First-principles data

crystal; symmetry; system; theory; remark; E_f [eV]
YScNb2Ge2; P4mm; neutral H interstitial, 24-atom cell, from the pure elements; SCAN; doubtful: it includes the strain energy of another functional's geometry; -0.87